First-principles data

Task: estimate the rev-vdW-DF2 result for atomic H adsorbed on Rh(111) precovered with 12.7 H per nm² (1.57 nm² cell).
Answer: shortest adsorbate-to-substrate H–Rh bond distance 1.83 angstrom

Q: What does rev-vdW-DF2 give for H$_2$ on the Al/Rh-terminated (110) surface of RhAl?
A: The shortest adsorbate-to-substrate H–Rh bond distance is 1.70 angstrom and the H–H bond length in the adsorbate is 0.94 angstrom.